First-principles data

Compound & Symmetry & Functional & Elastic constant (C44) [GPa] & Elastic constant (C55) [GPa] & Elastic constant (C66) [GPa] \\
\hline
Ag2SiSe3 & Cmc21 & r²SCAN+rVV10 and r²SCAN & 10.0 & 13.8 & 12.5 \\